Simulation summary

We ran scalar-relativistic r²SCAN on the aluminum–vanadium neutral-atom pair in isolation (lowest-lying state found, unrestricted orbitals) and found that its net number of unpaired spins (2.2 Å apart) is 6.
We ran HSE06 on r²SCAN geometries on a Ga atom (bonded to 4 O; 3.02 Å from the defect) at an O vacancy (charge 0; the missing O was bonded to 1 In, 1 Ga and 2 Zn; nearest metals In at 1.4 Å, Zn at 1.8 Å, Zn at 2.6 Å, Ga at 3.0 Å and Ga at 3.6 Å) in In-Ga-Zn oxide (amorphous, 3:1:2 metal atomic ratio) (remark: such values missed their lab check; a learned potential made the glass) and found that its quadrupole coupling C_Q of ⁷¹Ga is -18.5 MHz.
When the adsorbed product of the step MoO2Cl* → MoO2* + Cl* (earlier: MoO2Cl2 dissociates at its bond to Cl) on bare Mo(110) surface (surface coverage 0.89 nm⁻²) is calculated with r²SCAN on r²SCAN+rVV10 geometries (remark: the product may have lower forms), the work function with the adsorbate is 4.14 eV.
We ran scalar-relativistic MP2 on the scandium–barium neutral-atom pair in isolation (lowest-lying state found, measured from the free-atom dissociation limit) (remark: not checked against measurements; less sure, as one determinant describes the pair poorly) and found that its interaction energy (2 Å apart) is 5.005 eV, its interaction energy (2.2 Å apart) is 2.772 eV and its interaction energy (2.4 Å apart) is 1.563 eV.
We ran PBE0-D3(BJ)/SMD//B3LYP-D4 on the aqueous-phase scission of the Si-C linkage by HF in the Si(OH)$_{2}$F-CH$_{3}$ cluster representing a low-κ SiCOH dielectric (extra explicit waters: 3, etchant: 1 M, mechanism: associative) (remark: this method missed its lab check; the change with temperature is unreliable) and found that its log10 of the Eyring rate per bond in s⁻¹ (80 °C, 1 mol/L of etchant) is -10.6.
We ran RPBE on r²SCAN geometries on a neutral tantalum vacancy (V$_{\mathrm{Ta}}$) in trigonal ditantalum nitride (Ta$_{2}$N) (P$\bar{3}$1m, trigonal) (remark: not checked against measurements) and found that its formation energy (against bulk Ta) is 2.24 eV.
When the dissociation of adsorbed CH$_{3}$CH$_{2}$C into adsorbed CH$_{3}$CHC and adsorbed H on the Ru/Si-terminated (110) surface of CsCl-type RuSi is calculated with harmonic transition-state theory on rev-vdW-DF2 (remark: this method missed its lab check on barriers), the log10 of the forward rate constant in s⁻¹ (200 °C) is 9.9, the log10 of the forward rate constant in s⁻¹ (300 °C) is 10.4, the log10 of the forward rate constant in s⁻¹ (400 °C) is 10.8 and the log10 of the backward rate constant in s⁻¹ (300 °C, per site at unit coverages) is 9.4.
We ran harmonic transition-state theory on optB88-vdW//rev-vdW-DF2 on the surface reaction CH$_{3}$C(CH$_{3}$)N_ads → CH$_{3}$C(CH$_{2}$)N_ads + H_ads on single-crystal Co(0001) (remark: the same calculation in rev-vdW-DF2 missed its lab check on barriers) and found that its log10 of the forward rate constant in s⁻¹ (200 °C) is 3.8, its log10 of the forward rate constant in s⁻¹ (300 °C) is 5.3, its log10 of the forward rate constant in s⁻¹ (400 °C) is 6.4 and its log10 of the backward rate constant in s⁻¹ (300 °C, per site at unit coverages) is 5.8.